First-principles data

| Crystal | Symmetry | System | Functional | Remark | Result |
|---|---|---|---|---|---|
| ordered Sn$_{0.5}$Ge$_{0.5}$ | P$\bar{3}$m1 | (0001)-plane biaxial strain: +1.6%, cell clamped out of plane | SevenNet-0 (machine-learned potential) | - | total energy per atom referenced to zero strain 3.775 meV per atom; mean in-plane stress (negative in compression) 1.240 GPa |
| strontium selenate | I4$_{1}$/a | -2.25% isotropic strain within the (001) plane | vdW-DF-cx | - | total energy per atom referenced to zero strain 6.790 meV per atom; mean in-plane stress (negative in compression) -3.549 GPa |
| ScAuGe | F$\bar{4}$3m | uniaxially strained by +0.8% along [111] | r2SCAN meta-GGA | - | total energy per atom referenced to zero strain 0.565 meV per atom; longitudinal stress in uniaxial tension (+) or compression (−) 1.230 GPa |
| orthorhombic GeS | Pnma | +1.6% uniaxial strain along [001] | DFT-LDA | doubtful: it relaxed to a cell whose proportions differ from the given one's by over 8% | total energy per atom referenced to zero strain 0.482 meV per atom; longitudinal stress in uniaxial tension (+) or compression (−) 0.518 GPa |
| MgCd3S4 | P3m1 | +1.5% uniaxial strain along [0001] | DFT-LDA | - | total energy per atom referenced to zero strain 1.036 meV per atom; longitudinal stress in uniaxial tension (+) or compression (−) 1.032 GPa |
| Ga3BP4 | P-4m2 | +2.25% biaxial strain in the (001) plane | DFT (PBEsol) | - | total energy per atom referenced to zero strain 9.189 meV per atom; mean in-plane stress (negative in compression) 3.579 GPa |
| InGa$_{6}$P$_{7}$ | R3m | -1% isotropic strain within the (0001) plane | GFN1-xTB (tight binding) | - | total energy per atom referenced to zero strain 2.164 meV per atom; mean in-plane stress (negative in compression) -1.533 GPa |
| Cd$_{2}$Zn$_{2}$S$_{3}$Se | Cmm2 | uniaxially strained by +1.2% along [010] | MACE-MPA-0 (machine-learned potential) | - | total energy per atom referenced to zero strain 0.631 meV per atom; longitudinal stress in uniaxial tension (+) or compression (−) 0.702 GPa |
| HgTl2PbCl4 | C2/m | -2% biaxial strain in the (100) plane | r2SCAN+SOC | - | total energy per atom referenced to zero strain 1.943 meV per atom; mean in-plane stress (negative in compression) -0.508 GPa |
| Be3Zn2SeTe4 | R3m | -2.25% uniaxial strain along [11-20] | DFT (PBEsol) | - | total energy per atom referenced to zero strain 3.386 meV per atom; longitudinal stress in uniaxial tension (+) or compression (−) -2.104 GPa |
| ZrTiTa$_{2}$Mo$_{6}$ | Amm2 | -1% isotropic strain within the (001) plane | PET-OMat-S (machine-learned potential) | - | total energy per atom referenced to zero strain 2.437 meV per atom; mean in-plane stress (negative in compression) -2.335 GPa |
| TaVIr$_{2}$O$_{8}$ | Immm | -1% isotropic strain within the (001) plane | N12 | doubtful | total energy per atom referenced to zero strain 4.972 meV per atom; mean in-plane stress (negative in compression) -7.316 GPa |
| Au$_{2}$AsPO$_{8}$ | C2 | uniaxially strained by +1.2% along [010] | SCAN+rVV10 | doubtful: it relaxed to a cell whose proportions differ from the given one's by over 8% | total energy per atom referenced to zero strain -0.049 meV per atom; longitudinal stress in uniaxial tension (+) or compression (−) 0.100 GPa |
| ilmenite-type zinc metatitanate | R$\bar{3}$ | +2.4% isotropic strain within the (0001) plane | PET-OMat-S (machine-learned potential) | - | total energy per atom referenced to zero strain 13.99 meV per atom; mean in-plane stress (negative in compression) 8.614 GPa |
| wurtzite magnesium selenide | - | uniaxially strained by +1.5% along [11$\bar{2}$0] | r2SCAN meta-GGA | - | total energy per atom referenced to zero strain 0.860 meV per atom; longitudinal stress in uniaxial tension (+) or compression (−) 0.707 GPa |
| montroydite (mercuric oxide) | - | (001)-plane biaxial strain: +2%, cell clamped out of plane | PBEsol+D3(BJ) | doubtful: it relaxed to a cell whose proportions differ from the given one's by over 8% | total energy per atom referenced to zero strain 6.400 meV per atom; mean in-plane stress (negative in compression) 3.521 GPa |